First-principles data

Task: estimate the r²SCAN+rVV10 result for GaSiTe (R-3m).
Answer: E_above_hull 25 meV per atom, atomization energy per atom 3.70 eV per atom, mass per unit volume 4.69 g/cm³ and DFT+SOC formation energy -0.247 eV per atom

Task: estimate the r²SCAN result for Pd8GeBi2 (Immm).
Answer: product of resistivity and electron mean free path along the least favourable axis 23.3 ×10⁻¹⁶ Ω m²

Task: estimate the r²SCAN result for Ca2Pd3CuSb4 (P-4m2).
Answer: partial DOS of Ca 3d states at E$_F$ per eV and Ca atom 0.19, partial DOS of Pd 4d states at E$_F$ per eV and Pd atom 0.25, partial DOS of Cu 3d states at E$_F$ per eV and Cu atom 0.13, partial DOS of Sb 5s states at E$_F$ per eV and Sb atom 0.044 and partial DOS of Sb 5p states at E$_F$ per eV and Sb atom 0.42

Task: estimate the r²SCAN result for YPdGa$_3$ (Pnma).
Answer: bare plasma frequency ω$_{pl}$ 3.86 eV, root mean square (RMS) electron velocity on the Fermi surface 5.43 ×10⁵ m/s, resistivity–mean free path product (ρλ) 18.7 ×10⁻¹⁶ Ω m², minimum plasma energy ħω_p 2.64 eV, Drude plasma energy (maximum over directions) 5.19 eV and ρ$_{0λ}$ along the best axis 10.8 ×10⁻¹⁶ Ω m²

Task: estimate the r²SCAN+rVV10 result for NiV$_2$S$_6$ (C2/m).
Answer: interband ε$_2$ at 3 eV 11 and interband ε$_2$ at 5 eV 8.6

Q: What does r²SCAN give for Ca$_2$LaSbO$_6$ (R$\bar{3}$)?
A: The E_above_hull is 83 meV per atom, the atomization energy per atom is 5.60 eV per atom, the mass per unit volume is 5.01 g/cm³ and the DFT+SOC formation energy is -2.832 eV per atom.

Task: estimate the r²SCAN result for Fe$_7$Co (Im$\bar{3}$m).
Answer: interband ε$_2$ at 3 eV 15 and interband ε$_2$ at 5 eV 6.0

Q: What does r²SCAN give for Au$_4$InGe (C2/m)?
A: The reflectivity for light of wavelength 450 nm is 65 %, the reflectivity for light of wavelength 550 nm is 67 %, the reflectivity for light of wavelength 633 nm is 70 % and the reflectivity for light of wavelength 650 nm is 70 %.

Q: What does r²SCAN+rVV10 give for K$_2$TlTaTe$_4$ (I$\bar{4}$)?
A: The NN Ta–Te separation is 2.61 angstrom, the NN Tl–Te separation is 3.27 angstrom and the NN K–Te separation is 3.38 angstrom.

Task: estimate the HSE result for Rb$_2$AcBiSe$_4$ (P2/m).
Answer: calculated bandgap 2.34 eV

Task: estimate the r²SCAN result for Ba$_2$TiSnO$_6$ (Fm$\bar{3}$m).
Answer: G-modulus 108 GPa, Young's modulus 267 GPa, Poisson's ratio 0.24, mass per unit volume 6.66 g/cm³, bulk modulus B 169 GPa and universal anisotropy factor A$_U$ 0.04

Task: estimate the r²SCAN result for Ba2Ni2Ga (C2/c).
Answer: NN Ni–Ni separation 2.41 angstrom, NN Ni–Ga separation 2.42 angstrom and NN Ba–Ni separation 3.22 angstrom

Q: What does r²SCAN+U give for BaV(BO3)2 (R-3)?
A: The m$_n$* parallel to the (001) plane is 1.9 m_e and the electron effective mass along c is 4.1 m_e.

Task: estimate the r²SCAN result for Li$_6$CaCl$_8$ (Fm$\bar{3}$m).
Answer: energy offset between the first and second valence bands 0.00 eV

Q: What does r²SCAN+U give for CaFeTeO$_6$ (P$\bar{3}$1c)?
A: The NN Te–O separation is 1.93 angstrom, the NN Fe–O separation is 1.95 angstrom and the NN Ca–O separation is 2.39 angstrom.

Q: What does r²SCAN give for Li$_8$AmO$_6$ (R$\bar{3}$)?
A: The net spin moment is 0.33 μ_B/atom.

Task: estimate the r²SCAN shifted to the HSE06 gap result for Ba$_3$GaN$_3$ (P6$_3$/m).
Answer: refractive index in the long-wavelength limit 2.55, high-frequency dielectric constant ε$_∞$ 6.51, optical constant n at 589 nm 2.97, optical birefringence (λ → ∞) 0.497, Δn at 589 nm 0.846 and absorption threshold for vertical transitions at α = 1 μm⁻¹ 1.61 eV

Q: What does r²SCAN give for LaCuGe$_3$ (P2/m)?
A: The La 5d orbital occupancy per atom is 2.3, the occupied La 5d band center relative to the Fermi level is -2.84 eV, the La 4f orbital occupancy per atom is 0.2, the occupied La 4f band center relative to the Fermi level is -1.86 eV, the Cu 3d orbital occupancy per atom is 9.7 and the occupied Cu 3d band center relative to the Fermi level is -3.87 eV.

Task: estimate the r²SCAN+rVV10 result for Ag2TeSe4 (Pbam).
Answer: interband ε$_2$ at 0.5 eV 48, interband ε$_2$ at 0.75 eV 30, interband ε$_2$ at 1 eV 24, interband ε$_2$ at 1.25 eV 19, interband ε$_2$ at 1.5 eV 16 and interband ε$_2$ at 2 eV 13

Q: What does r²SCAN give for PdPtAl$_3$ (P3m1) (remark: metallic, and in good metals electrons carry most of the heat)?
A: The B/G is 1.93, the v$_l$ is 5.72 km s⁻¹, the transverse speed of sound is 3.17 km s⁻¹, the average elastic wave velocity v$_m$ is 3.53 km s⁻¹, the Debye temperature (Θ$_D$) is 418 K and the κ$_{min}$ is 1.1 W/m-K.

Q: What does r²SCAN+rVV10 give for AgN2HO6 (C2/c)?
A: The NN H–O separation is 1.21 angstrom, the NN N–O separation is 1.23 angstrom and the NN Ag–O separation is 2.47 angstrom.

Task: estimate the r²SCAN result for AlGe (Cm).
Answer: interband ε$_2$ at 0.5 eV 30, interband ε$_2$ at 0.75 eV 26, interband ε$_2$ at 1 eV 19, interband ε$_2$ at 1.25 eV 17, interband ε$_2$ at 1.5 eV 13 and interband ε$_2$ at 2 eV 20

Task: estimate the r²SCAN+U result for NaFe(TeO3)2 (Pbca).
Answer: main component V$_{zz}$ of the EFG tensor at Na 1.12 ×10²¹ V/m², EFG asymmetry (Na) 0.81, magnitude of C$_Q$(Na) 2.83 MHz, position of the highest-frequency peak in the sodium NQR spectrum 1.56 MHz, main component V$_{zz}$ of the EFG tensor at Fe -2.83 ×10²¹ V/m² and EFG asymmetry (Fe) 0.49

Task: estimate the r²SCAN result for LaIr$_2$Al$_3$ (Cmcm).
Answer: C$_{abs}$/V of a small sphere in water (400–700 nm) 22 μm²/μm³ and C$_{abs}$/V of a small sphere in water (700–1350 nm) 5.9 μm²/μm³